r²SCAN predicts that ordered Mg₀.₅Cd₀.₅Sn₄Te₅ in P4/m has a CdSn₄Te₅–MgSn₄Te₅ mixing energy (I4/m endmembers as reference) of 0.523 meV atom⁻¹.